First-principles data

cubic CsO4Cl by PBE0@PBE -> calculated bandgap energy 8.2 eV
tungsten hafnium tin sulfide W2HfSnS8 (C2/m) by PET-OMAD-S (machine-learned potential) -> formation energy -0.7 eV per atom
B33 ZrNi (110), 9.4 Å film by PW91 -> work function φ 2.3 eV
Fe2PBr (P4mm), 2D sheet, 1 layer by PBE+D3(BJ) (remark: doubtful) -> work function φ 5.5 eV